Simulation summary

[TASK] ordered Sr₀.₅Ca₀.₅N₂ (space group C2, no. 5), +1% uniaxial deformation along [010]: calculated band gap = 0.0 eV
[HSE06+D3] S (space group P3221), +0.75% uniaxial strain along [0001]: calculated band gap = 3.4 eV [experiment: unstrained S (Fddd): band gap 2.5 eV]
[HISS] TlBa₂NaI₆ (space group R3, no. 146): calculated band gap = 4.8 eV
[HSE06] Ca2NI (space group P63/mmc), +3% biaxial strain in the (10-10) plane, other dimensions held: calculated band gap = 3.2 eV
[HSE06] TaRb₂Cl₆ (space group Fm-3m, no. 225): calculated band gap = 0.0 eV
[PBEsol] Cu2SnTe3 (space group Imm2), at 3 GPa: calculated band gap = 0.0 eV
[r²SCAN] Na₃HF₂ (space group Immm, no. 71), uniaxial ε_[001] = +1.6%, ε_⊥ = 0: calculated band gap = 5.0 eV
[HSE12] ordered Sn₀.₇₅Ge₀.₂₅S₀.₅Se₁.₅ (space group P3m1, no. 156), +1.2% uniaxial deformation along [1-100]: calculated band gap = 0.8 eV
[TPSSh] AuNCO (space group Cmcm, no. 63), same cell size and shape as AgNCO: calculated band gap = 1.5 eV
[r2SCAN+rVV10] Sc₂O₂Se (space group P-3m1, no. 164): calculated band gap = 1.4 eV
[AM05] TiNiCo5 (space group P4/mmm), on the lattice of TiNiPt5 (remark: doubtful): calculated band gap = 0.0 eV
[HSE06] Ta₂BaP₂ (space group I4/mmm, no. 139), same cell size and shape as BaV₂P₂: calculated band gap = 0.0 eV
[QSGW] CaSr₂O₃ (space group P-3m1, no. 164): calculated band gap = 6.7 eV
[MS2] 2H-silver gallium oxide: calculated band gap = 0.7 eV [experiment: AgGaO2 (α, delafossite, R-3m): band gap 2.38 eV]
[r²SCAN] ordered NaIn₀.₅Ga₀.₅Se₂ (space group I-4, no. 82), under 1 GPa pressure: calculated band gap = 2.2 eV
[HSE06] Hf4Zr (space group I4/m), on the lattice of Sc4Zr: calculated band gap = 0.0 eV
[PBEsol] WMoRu2 (space group Cmmm), on the lattice of WMoPt2: calculated band gap = 0.0 eV
[LDA] NiAlP (space group P-6m2, no. 187): calculated band gap = 0.0 eV
[HSE06] GaB₂P₃ (space group P3m1, no. 156): calculated band gap = 0.7 eV
[HSE06] AlGaSrTeSe₃ (space group Aem2, no. 39), same cell size and shape as SrInAlTeSe₃: calculated band gap = 2.0 eV
[rVV10] PbMg₂SiP₄ (space group I-4, no. 82): calculated band gap = 1.0 eV
[HSE06] V3MoSi2 (space group Cmmm), on the lattice of Ti3MoSi2: calculated band gap = 0.0 eV
[LDA] ordered AlAs₀.₂Sb₀.₈ (space group R3m, no. 160): calculated band gap = 0.4 eV
[rVV10+SOC] Nb4S5Se3 (space group P3m1): calculated band gap = 0.0 eV